According to LAK, Ta3NbW4 [P4/mmm] has an average volume per atom of 17.4 A^3/atom. At the HSEsol level, La2Rh4ZnIn5 [Cmmm, orthorhombic] shows an average volume per atom of 20.4 A^3/atom. According to DFT-HSE06, ordered ZnGe0.5Si0.5As2 [I-4, tetragonal] has an average volume per atom of 22.2 A^3/atom. At the rev-vdW-DF2 level, Pd2AuIn [P4/mmm, tetragonal] shows an average volume per atom of 16.7 A^3/atom. According to SevenNet-l3i5 (machine-learned potential), InBiS2 [C2/m, monoclinic] (pressure: 8 GPa) has an average volume per atom of 21.7 A^3/atom. At the SevenNet-l3i5 (machine-learned potential) level, Sc2AlN3 [Immm, orthorhombic] shows an average volume per atom of 10.6 A^3/atom. According to DFT-PBEsol, Pt2Cu3Al3 [P-62m, hexagonal] has an average volume per atom of 13.8 A^3/atom. At the DFT-PBEsol level, VFeF6 [R-3, rhombohedral] (-1% (0001) biaxial strain) shows an average volume per atom of 13.5 A^3/atom. According to DFT-PBEsol, HfScInAl [I4/mmm, tetragonal] has an average volume per atom of 19.8 A^3/atom. At the DFT-r2SCAN level, CaMg2NAs [P4/mmm] shows an average volume per atom of 17.1 A^3/atom. At the r2SCAN+SOC level, CsSrGaCl6 [P312, trigonal] shows an average volume per atom of 35.3 A^3/atom. At the PET-OMAD-S (machine-learned potential) level, Sr4YSc7O16 [Pm] (at 4 GPa) shows an average volume per atom of 12.2 A^3/atom. According to MACE-MPA-0 (machine-learned potential), VW3 [P4/mmm] has an average volume per atom of 15.5 A^3/atom. At the r2SCAN+rVV10 level, ordered Cd0.5Zn0.5In2O4 [R3m, rhombohedral] shows an average volume per atom of 13.1 A^3/atom. At the DFT-HSE06 level, HfSn2PtS8 [C2/m] shows an average volume per atom of 22.8 A^3/atom. At the DFT (LDA) level, Ca2Pd3Ge [R-3m] shows an average volume per atom of 17.6 A^3/atom.